r2SCAN+rVV10 predicts that a Pt atom (bonded to 4 C, and to 4 W of the surface) of intact adsorbed Pt(MeCp)Me3 on clean W(110) surface (θ = 0.88 nm⁻²) (remark: partly dissociated, with a bond stretched by over 18%; at best metastable, as a reacted form is lower) has a shortest bond length Pt-C of 2.10 Å, a longest bond length Pt-C of 2.21 Å, a shortest bond length Pt-W (to the surface) of 2.60 Å, a longest bond length Pt-W (to the surface) of 3.10 Å and a height above the adsorbate-free surface's top heavy atom of 2.2 Å.

r2SCAN+rVV10 gives a Pt atom (bonded to 4 C, and to 2 O of the surface) of intact adsorbed Pt(MeCp)Me3 on a-InGaZnO4 with OH coverage of 6.9 nm⁻² (θ = 0.86 nm⁻²) (remark: one small patch, and a learned potential made the glass; the surface is metastable, as it has a lower form; partly dissociated, with a bond stretched by over 18%; a bond of the surface opens) a shortest bond length Pt-C of 2.02 Å, a longest bond length Pt-C of 2.43 Å, a bond length Pt-O (to the surface) of 2.24 Å and a height above the adsorbate-free surface's top heavy atom of 1.5 Å.